Computed values

rSCAN gives RbVCl6 [R-3, #148] a calculated direct band gap of 1.158 eV.
evGW0@r2SCAN predicts that ordered Sc0.6Al0.4N [R-3m, #166] (+2% biaxial strain in the (0001) plane) has a calculated direct band gap of 3.075 eV.